| compound | system | method | remark | E_seg,min (from a bulk Ir substitutional site, negative if bound) [eV] |
|---|---|---|---|---|
| Mo at the Σ3 (112)[1-10] symmetric tilt grain boundary in fcc Ir | one solute atom per 0.72 nm² | RPBE | the same calculation in r2SCAN missed its lab check | 0.08 |